First-principles data

At the mBEEF level, the neutral sodium vacancy in tetragonal RbNaO in P4/nmm (24 atoms per supercell, pure elements as reference) (remark: doubtful: it includes the strain energy of another functional's geometry) shows a formation energy of 2.24 eV.
According to HSE06 hybrid DFT, the neutral carbon vacancy (site 1 of 4) in trigonal Ge7SiC4 in P3m1 (36 atoms per supercell, pure elements as reference) (remark: doubtful: it includes the strain energy of another functional's geometry) has a formation energy of -3.22 eV.
According to r2SCAN meta-GGA, the neutral platinum vacancy (site 3 of 3) in orthorhombic Pt5NiGe4 in Amm2 (30 atoms per supercell, pure elements as reference) has a formation energy of 1.08 eV.
According to DFT-LDA, the neutral fluorine vacancy in trigonal Li2WF6 in P-31m (27 atoms per supercell, pure elements as reference) has a formation energy of 6.65 eV.